First-principles data

Crystal & System & Theory & Remark & Result \\
\hline
the gas-phase abstraction NbI5 + CH3 → NbI4 + CH3I & - & r2SCAN-D4//ωB97X-D3(BJ) & the same calculation in ωB97M-V missed its lab check on transition metals' reaction enthalpies & ΔHr(T = 298 K) -83.0 kJ mol⁻¹ \\
gas-phase reaction CH3NCNCH3 → CH3NCN + CH3 & - & r2SCAN-D4//PBE0-D3(BJ) & - & ΔHr(T = 298 K) 266.8 kJ mol⁻¹ \\
gas-phase reaction Ir(C2H4)2Cp → Ir(C2H4)2 + Cp & - & ωB97M(2)//PBE0-D3(BJ) & not checked against measurements; far from the other functionals & ΔHr(T = 298 K) 399.6 kJ mol⁻¹ \\
gas-phase reaction SiH3(NiPr2) + NH3 → SiH2(NH2)(NiPr2) + H2 & - & PBE0-D3(BJ) & - & 298 K reaction enthalpy -47.7 kJ mol⁻¹; ΔS_rxn at 298 K and 1 bar -33 J/(mol K) \\
gas-phase reaction CH3NHCHCH2 → CH3NH2 + C2H2 & - & rev-vdW-DF2//PBE0-D3(BJ) & not checked against measurements & ΔHr(T = 298 K) 175.9 kJ mol⁻¹ \\
gas-phase reaction CH2CCH2 → CH2CCH + H & - & ωB97M-V//PBE0-D3(BJ) & - & ΔHr(T = 298 K) 383.7 kJ mol⁻¹ \\
the gas-phase reaction Al(CH3CH(CH3)O)(CH3)2 → AlH(CH3)2 + CH3C(CH3)O & - & PBE0-D3(BJ) & the same calculation in ωB97M-V missed its lab check & ΔHr(T = 298 K) 189.6 kJ mol⁻¹; ΔS_rxn (298 K, 1 bar) 172 J/(mol K) \\
gas-phase reaction AlH2(N(CH3)2) → AlH2 + N(CH3)2 & - & ωB97M-V//PBE0-D3(BJ) & not checked against measurements & ΔHr(T = 298 K) 405.1 kJ mol⁻¹ \\
gas-phase reaction CHCCHCCF2 → CHCCHCCF + F & - & rev-vdW-DF2//PBE0-D3(BJ) & not checked against measurements & ΔHr(T = 298 K) 477.8 kJ mol⁻¹ \\
gas-phase reaction Ti(NMe2)3(OEt) → Ti(NMe2)3(OH) + C2H4 & - & CCSD(T)//PBE0-D3(BJ) & not checked against measurements & 298 K reaction enthalpy 63.8 kJ mol⁻¹ \\
gas-phase reaction Ni(CH2CHCH2)Cp → NiCp + CH2CHCH2 & - & ωB97M-V//PBE0-D3(BJ) & not checked against measurements; unsure, as CCSD(T) disagrees & ΔHr(T = 298 K) 279.4 kJ mol⁻¹ \\
the gas-phase silylation In(CH3)3 + SiH4 → In(SiH3)(CH3)2 + CH4 & - & ωB97M-V//ωB97X-D3(BJ) & not checked against measurements & ΔHr(T = 298 K) -46.6 kJ mol⁻¹; ΔGr at 1 bar and 100 °C -46.7 kJ mol⁻¹; ΔGr at 1 bar and 200 °C -46.5 kJ mol⁻¹; ΔGr at 1 bar and 300 °C -46.3 kJ mol⁻¹; ΔGr at 1 bar and 400 °C -46.0 kJ mol⁻¹ \\
gas-phase reaction SiHBr3 → SiHBr2 + Br & - & ωB97M(2)//PBE0-D3(BJ) & not checked against measurements & ΔHr(T = 298 K) 381.1 kJ mol⁻¹ \\
gas-phase reaction RhHF2 → RhF + HF & - & ωB97M-V//PBE0-D3(BJ) & not checked against measurements; spin-orbit coupling is treated only roughly; the program warned about an electronic state & 298 K reaction enthalpy 57.0 kJ mol⁻¹; ΔG (298 K, 1 bar) 21 kJ mol⁻¹; ΔG (500 K, 1 bar) -4 kJ mol⁻¹; ΔG (700 K, 1 bar) -29 kJ mol⁻¹ \\
gas-phase ligand exchange BCl3 + Al(N(CH3)2)3 → BCl2N(CH3)2 + Al(N(CH3)2)2Cl & - & ωB97M-V//ωB97X-D3(BJ) & not checked against measurements & ΔHr(T = 298 K) -148.7 kJ mol⁻¹; ΔGr at 1 bar and 100 °C -156.1 kJ mol⁻¹; ΔGr at 1 bar and 200 °C -158.1 kJ mol⁻¹; ΔGr at 1 bar and 300 °C -160.1 kJ mol⁻¹; ΔGr at 1 bar and 400 °C -162.0 kJ mol⁻¹ \\
gas-phase reaction PH2Et → PH + C2H6 & - & CCSD(T)//PBE0-D3(BJ) & not checked against measurements & 298 K reaction enthalpy 184.9 kJ mol⁻¹ \\
gas-phase reaction BH2(NCO) → BH + HNCO & - & ωB97M(2)//PBE0-D3(BJ) & not checked against measurements & 298 K reaction enthalpy 463.0 kJ mol⁻¹ \\
gas-phase conversion of SiCl4 to SiCl3N(CH3)2 via protonolysis by HN(CH3)2 with release of HCl & - & r2SCAN-D4//ωB97X-D3(BJ) & - & ΔHr(T = 298 K) 12.1 kJ mol⁻¹ \\
gas-phase reaction SiH3(NMe2) + H2O → SiH2(NMe2)(OH) + H2 & - & PBE0-D3(BJ) & - & 298 K reaction enthalpy -88.7 kJ mol⁻¹; ΔS_rxn at 298 K and 1 bar -28 J/(mol K) \\
gas-phase ligand-exchange reaction CuCl + SiH2Cl2 → CuH + SiHCl3 & - & ωB97M-V//ωB97X-D3(BJ) & not checked against measurements & ΔHr(T = 298 K) 25.5 kJ mol⁻¹; ΔGr at 1 bar and 100 °C 30.7 kJ mol⁻¹; ΔGr at 1 bar and 200 °C 31.9 kJ mol⁻¹; ΔGr at 1 bar and 300 °C 33.1 kJ mol⁻¹; ΔGr at 1 bar and 400 °C 34.2 kJ mol⁻¹ \\
gas-phase conversion of Rh(CH2CHCH2)(CO)2 to RhI(CO)2 via protonolysis by HI with release of CH3CHCH2 & - & CCSD(T)//ωB97X-D3(BJ) & the same calculation in ωB97M-V missed its lab check on transition metals' reaction enthalpies & ΔHr(T = 298 K) 3.7 kJ mol⁻¹ \\
gas-phase reaction Al(N(CH3)2)2F → Al(N(CH3)2)(CH3N)F + CH3 & - & ωB97M-V//PBE0-D3(BJ) & not checked against measurements & ΔHr(T = 298 K) 364.6 kJ mol⁻¹ \\
gas-phase reaction Al(EtCp)(CH3)2 → Al(EtCp) + C2H6 & - & CCSD(T)//PBE0-D3(BJ) & not checked against measurements & ΔHr(T = 298 K) 48.3 kJ mol⁻¹ \\
gas-phase reaction Ir(MeCp)(chd) → Ir(MeCp) + chd & chd: 1,3-cyclohexadiene & rev-vdW-DF2//PBE0-D3(BJ) & not checked against measurements & ΔHr(T = 298 K) 452.9 kJ mol⁻¹ \\